- Sc₂TiNbGe₂ (P-4m2), (001)-oriented surface, 7.3 Å thick film: r²SCAN+SOC DOS within ~0.2 eV of EF 0.504 states/eV per atom
- Zr₂N (I4₁/amd), (001)-oriented surface, 9.5 Å thick film: r²SCAN+SOC DOS within ~0.2 eV of EF 0.464 states/eV per atom
- Mg₂Ag₂In, film with its surfaces parallel to the (100) planes, ~8 Å thick, indexed on the ordered crystal's axes: SCAN+rVV10 DOS within ~0.2 eV of EF 0.369 states/eV per atom
- NiAg₂Al₄ (I4mm), (100)-oriented surface, 4.3 Å thick film: hybrid DFT (HSE06) DOS within ~0.2 eV of EF 0.312 states/eV per atom
- Ta2WTiC4, (100) film, about 9 Å thick, with Hf for the outermost Ti: DFT (r2SCAN) DOS within ~0.2 eV of EF 0.385 states/eV per atom
- Ca4Pd2Au (R-3m), (10-11) surface, 12.7 Å film: vdW-DF3-opt1 DOS within ~0.2 eV of EF 0.527 states/eV per atom
- SmNi2Ge2 (I4/mmm): DFT (PBEsol) DOS within ~0.2 eV of EF 2.465 states/eV per atom, spin polarization near EF 68.86 %, maximum local spin moment 5.516 Bohr magnetons
- ScAuIn (P-6m2), (11-20)-oriented surface, 7.0 Å thick film: r²SCAN+SOC DOS within ~0.2 eV of EF 0.658 states/eV per atom
- Zr₆Mn₇ (R-3m), (10-11)-oriented surface, 12.5 Å thick film: hybrid DFT (HSE06) DOS within ~0.2 eV of EF 0.667 states/eV per atom
- CoCu₂ (P-6m2): r²SCAN+rVV10 DOS within ~0.2 eV of EF 0.476 states/eV per atom, spin polarization near EF -36.66 %, maximum local spin moment 1.944 Bohr magnetons
- NpNi₂Ge₂ (I4/mmm), (100)-oriented surface, 4.0 Å thick film: hybrid DFT (HSE06) (remark: not the ground state) DOS within ~0.2 eV of EF 0.474 states/eV per atom, spin polarization near EF 5.27 %, maximum local spin moment 3.652 Bohr magnetons
- Sc₅Al₃ (I4/mmm): hybrid DFT (HSE06) DOS within ~0.2 eV of EF 0.573 states/eV per atom